First-principles data

Formula, Case, Method, Shortest N-Mo bond length between adsorbate and surface [angstrom], Largest change in N-N bond length on adsorption [angstrom], Maximum change in N–H bond length upon adsorption [angstrom]
"N2H4 adsorbed on Mo(110), with half a layer of O in threefold hollows (2×1)", "coverage 0.89 per nm², intact", r²SCAN+rVV10, 2.31, 0.021, 0.011